First-principles data

compound, case, method, remark, result
clean RuAl(110), "ordered monolayer of the carboxylic acid C9H18O2 (R-COOH → RCOO* + ½ H2, R = octyl), grafting density 5.32 molecules/nm², 2 per simulation cell", BEEF-vdW on rev-vdW-DF2 geometries, not checked against measurements; r2SCAN+rVV10's magnetism here may be an artefact, energy of reaction per attached molecule starting from the unfunctionalised substrate and the gas (negative if downhill) -1.39 eV; work function of the bare surface 4.91 eV
bare Al(111), "ordered monolayer of the carboxylic acid C3H6O2 (R-COOH → RCOO* + ½ H2, R = ethyl), 4.84 molecules per nm², 1 per cell", optB88-vdW on rev-vdW-DF2 geometries, not checked against measurements; a thicker slab binds a little more weakly, energy of reaction per attached molecule starting from the unfunctionalised substrate and the gas (negative if downhill) -2.15 eV
unmodified silver (111), "ordered monolayer of the sulfonic acid C4H10O3S (R-SO3H → RSO3* + ½ H2, R = butyl), grafting density 3.97 molecules/nm², 2 per simulation cell", rev-vdW-DF2, not checked against measurements, energy of reaction per attached molecule starting from the unfunctionalised substrate and the gas (negative if downhill) -1.09 eV; area-normalized reaction energy with respect to the uncoated substrate and the vapor (negative values favorable) -4.3 eV/nm²; work function of the bare surface 4.80 eV
bare Rh(111), "ordered monolayer of the alcohol C10H5F17O (R-OH → RO* + ½ H2, R = 1H,1H,2H,2H-perfluorodecyl), 3.22 molecules per nm², 2 per cell", optB88-vdW on rev-vdW-DF2 geometries, not checked against measurements, energy of reaction per attached molecule starting from the unfunctionalised substrate and the gas (negative if downhill) -1.45 eV
unmodified ruthenium (0001), "ordered monolayer of the phosphonic acid C10H6F17O3P (R-PO(OH)2 → RPO3H* + ½ H2, R = 1H,1H,2H,2H-perfluorodecyl), grafting density 2.65 molecules/nm², 1 per simulation cell", r2SCAN+rVV10 on rev-vdW-DF2 geometries, not checked against measurements, energy of reaction per attached molecule starting from the unfunctionalised substrate and the gas (negative if downhill) -2.84 eV; work function of the bare surface 5.18 eV
unmodified copper (100), "ordered monolayer of the alcohol C4H10O (R-OH → RO* + ½ H2, R = butyl), grafting density 5.26 molecules/nm², 2 per simulation cell", rev-vdW-DF2, not checked against measurements, energy of reaction per attached molecule starting from the unfunctionalised substrate and the gas (negative if downhill) -0.69 eV; area-normalized reaction energy with respect to the uncoated substrate and the vapor (negative values favorable) -3.6 eV/nm²; work function of the bare surface 4.81 eV
bare Ni(111), "ordered monolayer of the sulfonic acid C12H26O3S (R-SO3H → RSO3* + ½ H2, R = dodecyl), 3.21 molecules per nm², 1 per cell", rev-vdW-DF2, not checked against measurements, energy of reaction per attached molecule starting from the unfunctionalised substrate and the gas (negative if downhill) -1.98 eV; area-normalized reaction energy with respect to the uncoated substrate and the vapor (negative values favorable) -6.4 eV/nm²; work function of the bare surface 5.38 eV
unmodified iridium (111), "ordered monolayer of the amine C6H7N (R-NH2 → RNH2*, R = phenyl), grafting density 5.24 molecules/nm², 2 per simulation cell", r2SCAN+rVV10 on rev-vdW-DF2 geometries, not checked against measurements; a thicker slab probably binds a little more strongly; not every molecule is bonded to the surface, energy of reaction per attached molecule starting from the unfunctionalised substrate and the gas (negative if downhill) -1.12 eV
"Ge(111), with one H on each top Ge atom", "ordered monolayer of the alkyne C6H10 (Ge-H* + R-C≡CH → Ge-CH=CHR*, R = butyl), 4.81 molecules per nm², 2 per cell", BEEF-vdW on rev-vdW-DF2 geometries, not checked against measurements, energy of reaction per attached molecule starting from the unfunctionalised substrate and the gas (negative if downhill) -1.98 eV
unmodified palladium (111), "ordered monolayer of the amine C4H11N (R-NH2 → RNH2*, R = butyl), grafting density 5.09 molecules/nm², 1 per simulation cell", BEEF-vdW on rev-vdW-DF2 geometries, not checked against measurements; r2SCAN+rVV10's magnetism here may be an artefact, energy of reaction per attached molecule starting from the unfunctionalised substrate and the gas (negative if downhill) -0.61 eV; work function of the bare surface 5.48 eV
unmodified tantalum (110), "ordered monolayer of the thiol C7H8S (R-SH → RS* + ½ H2, R = benzyl), grafting density 5.21 molecules/nm², 2 per simulation cell", rev-vdW-DF2, not checked against measurements, energy of reaction per attached molecule starting from the unfunctionalised substrate and the gas (negative if downhill) -2.83 eV; area-normalized reaction energy with respect to the uncoated substrate and the vapor (negative values favorable) -14.8 eV/nm²; work function of the bare surface 5.01 eV
bare rutile TiO2(110), "ordered monolayer of the thiol C12H10S (R-SH → RS* + H*, R = biphenyl-4-yl, H* on a surface anion), 2.61 molecules per nm², 1 per cell", rev-vdW-DF2, not checked against measurements; sensitive to the slab's thickness, energy of reaction per attached molecule starting from the unfunctionalised substrate and the gas (negative if downhill) -1.44 eV; area-normalized reaction energy with respect to the uncoated substrate and the vapor (negative values favorable) -3.8 eV/nm²